Simulation summary

| formula | case | functional | remark | result |
|---|---|---|---|---|
| oxygen-vacancy–sulfur complex near the interface of an amorphous HfO2 film on amorphous SiO2 | 1.2 Å into the amorphous HfO2 from interface 1 | HSE06 | one site in one model; a metastable level; the defect moves or rebonds away from this site; includes a wider rearrangement of the stack; an unsure charge correction; this method missed its lab check | E(+5/+4) − E_V, with E_V of amorphous HfO2 1.09 eV; E(+2/+1) − E_V, with E_V of amorphous HfO2 2.54 eV; E(+1/0) − E_V, with E_V of amorphous HfO2 1.51 eV |
| interstitial O near the interface of amorphous HfO2 on amorphous Al2O3 | 5.8 Å into the amorphous HfO2 from interface 1, bonded to 3 Hf + 1 O at charge +2, bonded to 4 Hf at charge -2 | HSE06 | one site in one model; a metastable level; the glass itself may hold the carrier; this method missed its lab check | E(+1/0) − E_V, with E_V of amorphous HfO2 0.89 eV; energy from the +1/0 transition level up to the amorphous HfO2 CBM 4.66 eV; E(+1/0) − E_V, with E_V of amorphous Al2O3 1.07 eV; energy from the +1/0 transition level up to the amorphous Al2O3 CBM 4.37 eV |
| interstitial H in the near-interface region of the HfO2/In-terminated InAs(001) system | 7.1 Å into the InAs from interface 2, the lower cation-terminated (001) face of InAs against HfO2, bonded to 1 As at charge +1, bonded to 1 In at charge -1 | HSE06 | one site in one model; one charge is only metastable; its depth differs with its charge; this method missed its lab check | E(+1/-1) − E_V, with E_V of amorphous HfO2 2.96 eV; energy from the +1/-1 transition level up to the amorphous HfO2 CBM 2.60 eV; trap energy E_T − E_V for the 0/-1 transition, with respect to the InAs valence band 0.41 eV; depth of the (0/-1) level below the InAs conduction band minimum -0.16 eV; E(0/-1) − E_V, with E_V of amorphous HfO2 2.48 eV; energy from the 0/-1 transition level up to the amorphous HfO2 CBM 3.07 eV |